Computed values

## ditungsten nitride (W2N) [P6_3/mmc], (10-10) in-plane biaxial strain of +4.5%
PET-MAD-S 1.6 (machine-learned potential) results
cell volume per atom: 13 Å³/atom

## Ti2ZrNi [P4/mmm]
PBEsol results
elastic constant C13: 101.5 GPa
elastic constant C33: 168.1 GPa
elastic constant C44: 69.37 GPa
unscreened plasma energy averaged over polarisation directions: 3.943 eV
ab-plane unscreened plasma frequency: 4.089 eV
ħω_p,c: 3.633 eV

## LuRuIrGa2 [I-4m2]
r2SCAN+SOC results
ΔE_f: -0.6 eV per atom

## Cu4Ti3 [I4/mmm], ε = +1% along [001], all other strain components zero
r2SCAN results
net spin moment: 0.1 Bohr magnetons per atom

## LaLuV2O8 [I-4m2], on the lattice of LuInV2O8
r2SCAN results
lowest optical phonon frequency at Γ (imaginary shown as negative): -132.2 cm⁻¹

## Ga2Al2TeSe5 [Cm]
LDA results
ΔE_f: -0.6 eV per atom

## Pd4Si [Cmmm]
HSE06 results
DOS near E_F (about ±0.2 eV): 0.285 states/eV per atom

## Zn4SeS2Te [I-4], (100) in-plane biaxial strain of +1%
r2SCAN results
remark: without LO-TO splitting
maximum zone-center phonon frequency (no LO-TO splitting): 298 cm⁻¹

## MgHg2Zn3S6 [P3m1]
r2SCAN+D3(BJ)-ATM results
ΔE_f: -0.9 eV per atom

## BiTiS2 [P-6m2]
PET-OMat-S (machine-learned potential) results
ΔE_f: -0.9 eV per atom

## AuK3S2 [R-3c]
r2SCAN results
mass per unit volume: 3.315 g/cm^3
average nearest-neighbour interatomic distance: 2.769 angstrom
unit-cell parameter a: 8.622 angstrom
length of lattice vector c: 17.66 angstrom
mean nearest-neighbor distance d_NN(S): 2.317 angstrom

## VYS4 [I4_1/a]
HSE06 results
ΔE_f: -1.3 eV per atom